First-principles data

| Crystal | Space group | System | Theory | Result |
|---|---|---|---|---|
| Y2Ni2Te | P-6m2 | (11-20) surface plane, thickness t = 8.0 Å | MS1 | vacuum work function 3.6 eV |
| SiS2 | P2_1/c | Ge_Si, 1 in every 12 substituted | HSE06+D3(BJ) | calculated largest energy gap near the Fermi level 3.871 eV; calculated E_LUMO − E_HOMO 3.871 eV |
| AgCuAl2Se4 | I-42m | (100) surface, 14.0 Å film | PET-OMat-S (machine-learned potential) | surface energy per unit area 0.8 J/m2 |
| LaZrTe3 | C2/m | - | optPBE-vdW | density of states N(E) averaged over approximately EF ± 0.4 eV 0.554 states/eV per atom |